DFT results

Calculations on interstitial B in Ni2Al3 in P-3m1 (most stable site, B takes a site of Ni and pushes that atom out, B next to 8 Al and 3 Ni, host Ni displaced off the lattice sites) with r²SCAN (remark: rough, from a coarse k-mesh) yield a relaxation volume ΔV_rel of -1.9 Å³.
With r²SCAN, we obtain for a Ga–S defect pair (Ga(Si)–S(O)) in quartz (silicon dioxide) in P3221 (in its lowest form at each charge) (remark: not checked against measurements) a relaxation volume ΔV_rel of the 0 charge state of 22.0 Å³.
Calculations on Zn on Ga's site next to a vacancy of Ga in zinc-blende GaAs in F-43m (in the lowest form on its migration path) with GGA-PBEsol (remark: the pair may not be bound; a rival form or path lies close; the same calculation in r2SCAN missed its lab check) yield a charge-state -4 relaxation volume, Fermi level pinned to the valence band edge of -17.6 Å³ and an Ω_rel for q = -4 with EF at the conduction-band minimum of -86.1 Å³.
Calculations on a N–vacancy defect pair (N(P)–V(P)) in zinc-blende indium(III) phosphide in F-43m (in the lowest form on its migration path) with DD-r²SCAN (remark: a rival form or path lies close; the same calculation in r2SCAN missed its lab check) yield a charge-state -1 relaxation volume, Fermi level pinned to the valence band edge of -48.0 Å³ and an Ω_rel for q = -1 with EF at the conduction-band minimum of -62.0 Å³.
Calculations on a Cl–vacancy defect pair (Cl(C)–V(Si)) in 4H-silicon carbide in P63mc (in its lowest form at each charge) with r²SCAN (remark: not checked against measurements) yield a relaxation volume ΔV_rel of the 0 charge state of 7.8 Å³, a slope of the defect formation energy versus biaxial strain in the (001) plane (tensile positive) for charge state 0 of -165 meV/%, a strain sensitivity of the defect formation energy under [100] uniaxial tensile stress, signed minimum over orientations (q = 0) of -81 meV/% and a strain sensitivity of the defect formation energy under [100] uniaxial tensile stress, signed maximum over orientations (q = 0) of -54 meV/%.
With DD-r²SCAN, we obtain for Bi at the Zn position in cubic zinc telluride (in its lowest form at each charge) (remark: not checked against measurements) a charge-state +1 relaxation volume, Fermi level pinned to the valence band edge of 32.1 Å³, an Ω_rel for q = +1 with EF at the conduction-band minimum of 49.0 Å³, a change in formation energy per unit tensile biaxial strain in the (001) plane for charge state +1 with the Fermi level at the valence band maximum of -93 meV/% and a formation energy change per unit tensile strain under [110] uniaxial stress, q = +1, EF at the valence band maximum of -46 meV/%.
Calculations on In on Ge's site next to Sb on Ge's site in diamond-cubic Ge in Fd-3m (in its lowest form at each charge) with r²SCAN yield a relaxation volume ΔV_rel of the 0 charge state of 22.7 Å³, a slope of the defect formation energy versus biaxial strain in the (001) plane (tensile positive) for charge state 0 of -132 meV/%, a strain sensitivity of the defect formation energy under [110] uniaxial tensile stress, signed minimum over orientations (q = 0) of -68 meV/% and a strain sensitivity of the defect formation energy under [110] uniaxial tensile stress, signed maximum over orientations (q = 0) of -61 meV/%.
With r²SCAN, we obtain for interstitial W in cubic yttrium(III) oxide (in the lowest form on its migration path) (remark: not checked against measurements) a charge-state +2 relaxation volume, Fermi level pinned to the valence band edge of 11.0 Å³ and an Ω_rel for q = +2 with EF at the conduction-band minimum of 19.7 Å³.
Calculations on Ca on Ga's site next to Sn on Ga's site in wurtzite GaN in P63mc (in its lowest form at each charge) with HSEsol (remark: not checked against measurements) yield a relaxation volume ΔV_rel of the 0 charge state of 16.7 Å³, a slope of the defect formation energy versus biaxial strain in the (001) plane (tensile positive) for charge state 0 of -390 meV/%, a strain sensitivity of the defect formation energy under [100] uniaxial tensile stress, signed minimum over orientations (q = 0) of -132 meV/% and a strain sensitivity of the defect formation energy under [100] uniaxial tensile stress, signed maximum over orientations (q = 0) of -130 meV/%.
With r²SCAN, we obtain for an Al–P defect pair (Al(Si)–P(Si)) in hafnium orthosilicate in I41/amd (in its lowest form at each charge) (remark: not checked against measurements) a relaxation volume ΔV_rel of the 0 charge state of 2.8 Å³, a slope of the defect formation energy versus biaxial strain in the (001) plane (tensile positive) for charge state 0 of -33 meV/% and a strain derivative of the defect formation energy under uniaxial tension along [100], charge state 0 of -15 meV/%.
With r²SCAN, we obtain for a S–vacancy defect pair (S(O)–V(O)) in bromellite (beryllia) (in the lowest form on its migration path) (remark: a rival form or path lies close; not checked against measurements) a charge-state +2 relaxation volume, Fermi level pinned to the valence band edge of 17.6 Å³ and an Ω_rel for q = +2 with EF at the conduction-band minimum of 33.4 Å³.
Calculations on a C–Mg defect pair (C(Si)–Mg(Si)) in β-silicon nitride (in its lowest form at each charge) with HSE06 (remark: not checked against measurements) yield a relaxation volume ΔV_rel of the 0 charge state of 2.1 Å³, a slope of the defect formation energy versus biaxial strain in the (001) plane (tensile positive) for charge state 0 of -232 meV/%, a strain sensitivity of the defect formation energy under [100] uniaxial tensile stress, signed minimum over orientations (q = 0) of -194 meV/% and a strain sensitivity of the defect formation energy under [100] uniaxial tensile stress, signed maximum over orientations (q = 0) of 73 meV/%.
With HSEsol, we obtain for a Ga–Nb defect pair (Ga(Sn)–Nb(Sn)) in rutile stannic oxide in P42/mnm (in its lowest form at each charge) (remark: not checked against measurements) a charge-state +1 relaxation volume, Fermi level pinned to the valence band edge of -5.3 Å³ and an Ω_rel for q = +1 with EF at the conduction-band minimum of 3.3 Å³.
Calculations on an O–Si defect pair (O(N)–Si(B)) in c-boron nitride (in its lowest form at each charge) with DD-r²SCAN (remark: not checked against measurements) yield a relaxation volume ΔV_rel of the 0 charge state of 9.0 Å³, a lowest (most negative or least positive) strain derivative of the formation energy among defect orientations, (001) biaxial tension, q = 0 of -481 meV/%, a maximum dE_f/dε over defect orientations for biaxial tensile strain in the (001) plane, charge state 0 of -120 meV/%, a strain sensitivity of the defect formation energy under [110] uniaxial tensile stress, signed minimum over orientations (q = 0) of -318 meV/% and a strain sensitivity of the defect formation energy under [110] uniaxial tensile stress, signed maximum over orientations (q = 0) of 11 meV/%.
With GGA-PBEsol, we obtain for Au on Ni's site next to a vacancy of Ni in Ni in Fm-3m (in the lowest form on its migration path) (remark: the same calculation in RPBE missed its lab check) a relaxation volume ΔV_rel of 3.1 Å³.
Calculations on interstitial P in titanium disilicide in Fddd (another low site, P takes a site of Si and pushes that atom out, P next to 5 Ti and 8 Si, host Si displaced off the lattice sites, 0.04 Å from the nearest ideal Si site) with r²SCAN (remark: rough, from a coarse k-mesh) yield a relaxation volume ΔV_rel of 16.2 Å³.